Calculated properties

| Crystal | Space group | System | Functional | Remark | Result |
|---|---|---|---|---|---|
| rutile TiO₂ with 2 Ti replaced by Sc and 1 oxygen vacancy in a supercell of 16 formula units | - | most stable configuration found, cell and ions fully relaxed, P1 symmetry, ideal rutile axes (a ≤ b) | DFT-LDA | not checked against measurements; the rutile cell can't hold a distortion that may lower it; undoped rutile TiO2 comes out much too soft; includes local shifts around the defects | site-averaged Ti polar displacement δa 0.028 Å; avg. Ti polar shift ∥ b 0.029 Å; c component of the average Ti polar displacement 0.005 Å |
| gas-phase dissociative electron attachment e⁻ + AsH2(iPr) → AsH2⁻ + iPr | - | - | PBE0-D3(BJ)//ωB97X-D3(BJ) | not checked against measurements | Eth (thermochemical, 0 K) 1.20 eV |
| rhombohedral SrCu₂Ga | #166 | r2SCAN-relaxed structure | PBEsol + Boltzmann transport with a constant mean free path | the same calculation in r2SCAN missed its lab check; the mean Hall coefficient's sign depends on the scattering that is assumed; so anisotropic that a polycrystal's value can lie far from the mean | ordinary low-field Hall coefficient RH for B ∥ a at 295 K (negative for electrons) 1.38 ×10⁻¹⁰ m³/C; weak-field ordinary Hall constant at 295 K for a c-axis field (positive if hole-like) 2.40 ×10⁻¹⁰ m³/C; orientationally averaged weak-field ordinary Hall coefficient at 295 K 1.72 ×10⁻¹⁰ m³/C |
| activated complex in the gas-phase protolytic reaction between SiCl₄ and CH₃OH that yields SiCl₃OCH₃ and HCl | - | singlet reaction channel | ωB97X-D3(BJ) | - | incipient H–Cl bond distance 1.68 Å; Mayer bond order (MBO) of the H–Cl bond being formed 0.40 |
| gaseous AsHMe | - | name: hydrido(methyl)arsenic | ωB97X-D3(BJ) | - | As–H interatomic distance (central atom to ligand) 1.524 Å; d(As–C) 1.962 Å; θ_C-As-H 94 degrees |
| C at the symmetric (112̄3)[11̄00] tilt GB in Ru (hcp) | - | interstitial solute, N/A = 3.63 nm⁻² | r2SCAN + Landauer transport | this method missed its lab check on pure metals' clean boundaries; may not be converged | ΔγGB (specific resistance change from the clean GB) -0.040 fΩ m²; RA 0.609 fΩ m²; ⟨R⟩, average electron reflection probability 51.5 %; area-normalized Landauer conductance 0.8448 ×10¹⁵ S/m² |
| 4-layer MoS₂ with AbA CaC AbA BcB stacking | - | stacking order: bottom → top, anions: uppercase | rev-vdW-DF2 with spin-orbit coupling | not checked against measurements | average electrostatic potential at the atoms of layer 2 relative to those of layer 1 (layers numbered from the bottom) 70.0 mV; average electrostatic potential at the atoms of layer 3 relative to those of layer 2 (layers numbered from the bottom) -61.8 mV; average electrostatic potential at the atoms of layer 4 relative to those of layer 3 (layers numbered from the bottom) -71.2 mV |
| the gas-phase reaction GeH3(NCO) → GeH3 + NCO | - | - | PBE0-D3(BJ) | not checked against measurements | enthalpy of bond dissociation at 298 K 400.5 kJ mol⁻¹; reaction entropy at 298 K and 1 bar 143 J/(mol K) |